First-principles data

GaN (gallium nitride), Si-Li pair (Si_{Ga}–Li_{Ga}), charge +1, spin 1, about C1 symmetry, nucleus: Ga with 4 N at 1.92 to 1.98 Å, 1.94 Å from the atom with the most spin / PBEsol on HSE06 geometries / C_Q(⁶⁹Ga): -14.0 MHz / net spin within the atom's Voronoi cell: -0.001 electrons